First-principles data

Calculations on FeNbO3 in R-3, no. 148 with r2SCAN yield a volume of 11.1 Å³/atom.
With PBEsol, we obtain for Mn2AlGaN in P4/mmm, no. 123 (remark: without LO-TO splitting) an ω_max(Γ) of 793 cm-1.